{"compound": "Ba3Bi2F", "space_group": "#63", "method": "r2SCAN+rVV10", "mean imaginary dielectric constant ε₂ due to interband transitions at wavelengths of 800 to 2500 nm": 3.6}
{"compound": "Sr3Pd2P3", "space_group": "#63", "method": "DFT (r2SCAN)", "mean imaginary dielectric constant ε₂ due to interband transitions at wavelengths of 800 to 2500 nm": 5.2}